Simulation summary

| compound | space group | case | method | remark | result |
|---|---|---|---|---|---|
| diamond cubic Si | Fd-3m | Ga on Si's site next to Pt on Si's site, charge 0, spin 1/2, about Cs symmetry, nucleus: Pt with 3 Si at 2.33 to 2.35 Å and 1 Ga at 2.50 Å, part of the defect and with the most spin | HSE | transition-metal guests' couplings missed their lab check; the orbital term is left out, and may be large | axial component (A<sub>∥</sub> − A<sub>iso</sub>)/2 of the ¹⁹⁵Pt hyperfine tensor 278 MHz |
| C at the Ir(111)/α-quartz SiO<sub>2</sub>(0001) coincidence interface with O-terminated SiO<sub>2</sub> | - | one solute atom per 0.83 nm², matched at 13:4 surface cells, rotated by 13.9°, SiO2 strained by -0.4% and -0.4% | RPBE | not checked against measurements; an idealized interface, with no sites tried inside the SiO2; the partner has distorted; may depend strongly on the coverage | segregation energy from interstitial solution in bulk iridium to the energetically most favourable site (negative if bound) -2.72 eV |
| Ir(111), with a quarter layer of O in fcc hollows (2×2) | - | band of the skeletal bend at CH bonded to two C and Ir (the 4th highest in wavenumber of 4 such; 2 modes per cell) at the reacting site after the step RuCp2 → Ru(C5H5)* + C5H5*, 1.0 nm² cell | rev-vdW-DF2 | such values missed their lab check in r2SCAN+rVV10; the product may have lower forms | harmonic vibrational frequency (intensity-weighted average) 398 cm-1 |
| reaction Co(EtCp)* → Co* + (EtCp)* on Co/Si-terminated CoSi2(110) | - | - | RPBE//rev-vdW-DF2 | this method puts whole depositions too far uphill | Δ<sub>r</sub>E for separately adsorbed species -0.07 eV |